amorphous indium zinc oxide with an atomic In:Zn ratio of 1:3, Zn atom (neighbours O at 1.86, 1.93, 2.01 and 2.48 Å; nearest metal Zn at 2.79 Å), quenched sample no. 7, free of defects by LAK ΔSCF on r2SCAN geometries (remark: not checked against measurements; a learned potential made the glass) → ΔEB(Zn 2p) with respect to the pristine-film Zn average 0.62 eV
amorphous In-Ga-Zn oxide (In:Ga:Zn = 1:3:6), Zn atom (neighbours O at 1.91, 1.96, 1.98 and 1.99 Å; nearest metal Zn at 2.71 Å; 2.54 Å from the defect) at interstitial H (charge +1; as a hydroxyl; nearest metals Zn at 2.5 Å, Zn at 2.5 Å, Zn at 2.6 Å, Ga at 3.1 Å and In at 3.6 Å) by r2SCAN ΔSCF (remark: not checked against measurements; a learned potential made the glass; includes a lasting rearrangement of the glass; without the cell's charged background, about 0.2 eV higher per unit of positive charge) → ΔEB(Zn 2p) with respect to the pristine-film Zn average 0.45 eV